{"formula": "SnZrFeLiO6", "sg": "No. 146", "xc": "WC", "remark": "not the ground state; doubtful: it includes the strain energy of another functional's geometry", "LiFeSn2O6–LiFeZr2O6 mixing energy (R3 endmembers as reference) [meV per atom]": 22.55}